First-principles data

When TiTa2Ir (P42/mmc) is calculated with r²SCAN, the basal-plane resistivity due to electron-phonon scattering at 300 K is 30.67 micro-ohm cm, the phonon-induced electrical resistivity in the c direction at 300 K is 23.52 micro-ohm cm, the total EPC strength λ is 0.395 and the mean free path of electrons at 300 K is 4.944 nm.

When Sr2P (I4_1/amd) is calculated with r²SCAN (remark: doubtful), the basal-plane resistivity due to electron-phonon scattering at 300 K is 351.6 micro-ohm cm, the phonon-induced electrical resistivity in the c direction at 300 K is 284.8 micro-ohm cm, the total EPC strength λ is 0.578 and the mean free path of electrons at 300 K is 1.672 nm.

When LaCuAlSi2 (I4mm) (on the lattice of LaPtAlSi2) is calculated with GGA-PBEsol, the basal-plane resistivity due to electron-phonon scattering at 300 K is 15.53 micro-ohm cm, the phonon-induced electrical resistivity in the c direction at 300 K is 54.09 micro-ohm cm, the total EPC strength λ is 0.438 and the mean free path of electrons at 300 K is 9.245 nm.

We ran r²SCAN on TiMo3 (P4/nmm) and found that its basal-plane resistivity due to electron-phonon scattering at 300 K is 7.112 micro-ohm cm, its phonon-induced electrical resistivity in the c direction at 300 K is 17.17 micro-ohm cm, its total EPC strength λ is 0.293 and its mean free path of electrons at 300 K is 10.73 nm.

When Sr2IrGe (R3m) (on the lattice of Sr2NiGe) is calculated with GGA-PBEsol, the basal-plane resistivity due to electron-phonon scattering at 300 K is 33.40 micro-ohm cm, the phonon-induced electrical resistivity in the c direction at 300 K is 132.8 micro-ohm cm, the total EPC strength λ is 0.785 and the mean free path of electrons at 300 K is 4.965 nm.

We ran r²SCAN on Pd4AgAl5 (P4/mmm) and found that its basal-plane resistivity due to electron-phonon scattering at 300 K is 8.179 micro-ohm cm, its phonon-induced electrical resistivity in the c direction at 300 K is 10.21 micro-ohm cm, its total EPC strength λ is 0.409 and its mean free path of electrons at 300 K is 14.08 nm.

We ran r²SCAN on Ti4InC2Se (P-6m2) and found that its basal-plane resistivity due to electron-phonon scattering at 300 K is 14.18 micro-ohm cm, its phonon-induced electrical resistivity in the c direction at 300 K is 34.00 micro-ohm cm, its total EPC strength λ is 0.138 and its mean free path of electrons at 300 K is 15.34 nm.

When YIrCoSi2 (I-4m2) (on the lattice of CaIrCoSi2) is calculated with GGA-PBEsol, the basal-plane resistivity due to electron-phonon scattering at 300 K is 26.63 micro-ohm cm, the phonon-induced electrical resistivity in the c direction at 300 K is 12.01 micro-ohm cm, the total EPC strength λ is 0.318 and the mean free path of electrons at 300 K is 9.348 nm.